Calculated properties

We ran PBEsol on TiCo (P-3m1) and found that its net magnetization is 0.7 Bohr magnetons per atom.
When CoRu7 (Pmmm) is calculated with revPBE, the net magnetization is 0.2 Bohr magnetons per atom.
When W2V2Se7Te (P3m1) is calculated with PBE+D3(BJ), the net magnetization is 0.1 Bohr magnetons per atom.
When CoIr2Ru3 (P-3m1) (under uniaxial strain of +0.75% in the [0001] direction) is calculated with PBEsol, the net magnetization is 0.2 Bohr magnetons per atom.
We ran LDA on FeTiTe4 (P2/m) and found that its net magnetization is 0.0 Bohr magnetons per atom.
When CrLi2OF4 (Cmcm) is calculated with r2SCAN, the net magnetization is 0.2 Bohr magnetons per atom.
We ran PBE on Zn5Er (P6/mmm) (under uniaxial strain of -1% in the [0001] direction) (remark: doubtful: the cells may be in different spin or electronic states, so their differences needn't come from the stated change) and found that its net magnetization is 0.4 Bohr magnetons per atom.
We ran r2SCAN on K2Fe2As2O9 (P-1) and found that its net magnetization is 0.0 Bohr magnetons per atom.
We ran PBE+D3(BJ) on MoVS2Se2 (P3m1) (-0.75% (0001) biaxial strain) and found that its net magnetization is 0.1 Bohr magnetons per atom.
When MnCdTe2 (Cm) is calculated with RPBE, the net magnetization is 0.0 Bohr magnetons per atom.
We ran PBE+U on RuMnLiO4 (Imma) and found that its net magnetization is 0.3 Bohr magnetons per atom.
When Ni2CoMn (Pmmm) (+1.5% (010) biaxial strain) is calculated with PBEsol, the net magnetization is 0.0 Bohr magnetons per atom.
When Mn2PBr (Cm) (under uniaxial strain of -1% in the [100] direction) is calculated with r2SCAN, the net magnetization is 0.0 Bohr magnetons per atom.
When NiCs6O4 (P6_3mc) is calculated with PBE+U, the net magnetization is 0.2 Bohr magnetons per atom.
We ran PBE on NiMnVSi (I-4m2) (under 16 GPa pressure) (remark: doubtful) and found that its net magnetization is 0.0 Bohr magnetons per atom.
We ran PBEsol on Co4PtGe (P-6m2) and found that its net magnetization is 0.9 Bohr magnetons per atom.
When Co (Fm-3m) is calculated with r2SCAN, the net magnetization is 1.9 Bohr magnetons per atom. In the lab, it shows a saturation moment per atom of 1.75 μB (fcc).
When SbFeO2F2 (C2/c) is calculated with LAK, the net magnetization is 0.0 Bohr magnetons per atom.
When Pd3Co11 (P3m1) (+2.4% (0001) biaxial strain) is calculated with PBE, the net magnetization is 1.4 Bohr magnetons per atom.
When rutile molybdenum dioxide is calculated with PW91, the net magnetization is 0.6 Bohr magnetons per atom.
We ran RPBE on NbVO4 (I4_1md) (spins antiparallel between neighbouring (001) planes) and found that its net magnetization is 0.0 Bohr magnetons per atom.
We ran PBEsol on a sheet of CrNb2S6 and found that its net magnetization is 0.4 Bohr magnetons per atom.
We ran r2SCAN on Co4TiNb (F-43m) and found that its net magnetization is 0.9 Bohr magnetons per atom.
When Sn2Co2CuAg3 (Amm2) is calculated with PBEsol, the net magnetization is 0.3 Bohr magnetons per atom.
When Mn3Na4K2O6 (C2/c) is calculated with PBE+U, the net magnetization is 0.0 Bohr magnetons per atom.
When AlMn2Nb (Fm-3m) (moments aligned ferromagnetically) is calculated with PBE, the net magnetization is 0.5 Bohr magnetons per atom.
When NiCoAlNb (Pmmm) (fixed NbRuCoNi cell) is calculated with PBEsol, the net magnetization is 0.0 Bohr magnetons per atom.
When VWS2Se2 (P-6m2) is calculated with r²SCAN+rVV10, the net magnetization is 0.2 Bohr magnetons per atom.
When CuSn3O4 (P4mm) (-1.6% (100) biaxial strain) is calculated with PBE+D3(BJ), the net magnetization is 0.1 Bohr magnetons per atom.
We ran r2SCAN on ZrZnMnO4 (P4_322) and found that its net magnetization is 0.0 Bohr magnetons per atom.
We ran PBE+U on Fe3NbLi4O8 (C2/m) and found that its net magnetization is 0.2 Bohr magnetons per atom.
When Fe5B2Sn (I4/mcm) is calculated with PBE, the net magnetization is 1.1 Bohr magnetons per atom.